DFT results

* [Pd(C2H8N2)2]²⁺ in aqueous solution, square planar, singlet, ligand bound by 4 amine N; ligand, in any protonation state: ethylenediamine: ωB97M-V/SMD//B3LYP-D4 with 12 explicit outer waters total IAO charge on the outer water molecules 0.25 e
* aqueous species Ru(C6H4O2)2(OH)(H2O)²⁻, octahedral, doublet, ligand bound by 4 phenolic O; ligand, in any protonation state: catecholate: ωB97M-V/SMD//B3LYP-D4 with 12 explicit outer waters total IAO charge on the outer water molecules -0.62 e
* aqueous [TeO2(C2H4NO2)(OH)3]²⁻, octahedral, singlet, ligand bound by 1 amine N; ligand, in any protonation state: glycinate: ωB97M-V/SMD//B3LYP-D4 with 12 explicit outer waters total IAO charge on the outer water molecules -0.63 e
* [Fe(C6H9N3O2)(OH)(H2O)3]²⁺ in aqueous solution, octahedral, sextet, ligand bound by 1 carboxyl O and 1 ring N, protonated at amine N and ring N; ligand, in any protonation state: L-histidinate: ωB97M-V/SMD//B3LYP-D4 with 12 explicit outer waters total IAO charge on the outer water molecules 0.35 e
* [V(H2PO4)(H2O)5]²⁺ in aqueous solution, octahedral, triplet, ligand bound by 1 phosphoryl O, protonated at phosphoryl O ×2; ligand, in any protonation state: phosphate: ωB97M-V/SMD//B3LYP-D4 with 12 explicit outer waters total IAO charge on the outer water molecules 0.80 e
* aqueous [NbO(C10H13N2O8)(H2O)], pentagonal bipyramidal, singlet, ligand bound by 2 amine N and 3 carboxyl O, protonated at carboxyl O; ligand, in any protonation state: ethylenediaminetetraacetate: ωB97M-V/SMD//B3LYP-D4 with 12 explicit outer waters total IAO charge on the outer water molecules -0.06 e
* aqueous [GeOCl(OH)]²⁻, trigonal pyramidal, singlet: ωB97M-V/SMD//B3LYP-D4 with 12 explicit outer waters total IAO charge on the outer water molecules -0.66 e
* [ScBr(H2O)5]²⁺ in aqueous solution, singlet octahedral complex: ωB97M-V/SMD//B3LYP-D4 with 12 explicit outer waters (remark: a species may have a lower form) total IAO charge on the outer water molecules 0.85 e
* [Hf(C6H5O3)(OH)(H2O)4]²⁺ in aqueous solution, pentagonal bipyramidal, singlet, ligand bound by 1 carbonyl O and 1 phenolic O; ligand, in any protonation state: maltolate: ωB97M-V/SMD//B3LYP-D4 with 12 explicit outer waters total IAO charge on the outer water molecules 0.54 e
* Mn(SO4)(H2O)5⁺ (aq), octahedral, quintet, ligand bound by 1 sulfuryl O; ligand, in any protonation state: sulfate: ωB97M-V/SMD//B3LYP-D4 with 12 explicit outer waters total IAO charge on the outer water molecules 0.54 e
* [Ru(C2H6NO)(C2H7NO)(H2O)2]²⁺ in aqueous solution, octahedral, doublet, ligand bound by 1 alcohol O, 1 alcohol OH and 2 amine N, protonated at coordinated alcohol O; ligand, in any protonation state: ethanolamine: ωB97M-V/SMD//B3LYP-D4 with 12 explicit outer waters total IAO charge on the outer water molecules 0.43 e
* Ru(C5H7O2)2(H2O)2⁺ (aq), octahedral, doublet, ligand bound by 4 carbonyl O; ligand, in any protonation state: acetylacetonate: ωB97M-V/SMD//B3LYP-D4 with 12 explicit outer waters total IAO charge on the outer water molecules 0.14 e
* uncharged aqueous species [MoO(H2PO4)(OH)2(H2O)2], octahedral, doublet, ligand bound by 1 phosphoryl O, protonated at phosphoryl O ×2; ligand, in any protonation state: phosphate: ωB97M-V/SMD//B3LYP-D4 with 12 explicit outer waters total IAO charge on the outer water molecules 0.19 e
* uncharged aqueous species [WO(C2O4)(OH)(H2O)2], octahedral, doublet, ligand bound by 2 carboxyl O; ligand, in any protonation state: oxalate: ωB97M-V/SMD//B3LYP-D4 with 12 explicit outer waters total IAO charge on the outer water molecules 0.22 e
* uncharged aqueous species [Sn(C3H2O4)2(H2O)2], octahedral, singlet, ligand bound by 4 carboxyl O; ligand, in any protonation state: malonate: ωB97M-V/SMD//B3LYP-D4 with 12 explicit outer waters total IAO charge on the outer water molecules 0.25 e
* uncharged aqueous species [Sn(C5H7O2)(OH)(H2O)], seesaw, singlet, ligand bound by 2 carbonyl O; ligand, in any protonation state: acetylacetonate: ωB97M-V/SMD//B3LYP-D4 with 12 explicit outer waters total IAO charge on the outer water molecules -0.17 e